First-principles data

Within DFT (PBE), rhombohedral LiMg2 [R32] is found to have a cell volume per atom of 21.7 Å³ per atom.